Computed values

[Ag(SO4)(H2O)3]⁻(aq), distorted tetrahedral, singlet, ligand bound by 1 sulfuryl O; ligand, in any protonation state: sulfate by ωB97M-V/SMD//B3LYP-D4 with no outer waters (remark: a structure keeps a stray imaginary mode) → IAO partial charge of Ag 0.76 e, total IAO charge on coordinated SO4 -1.74 e, average IAO charge per water ligand -0.01 e, IAO partial charge of the most positively charged hydrogen atom 0.430 e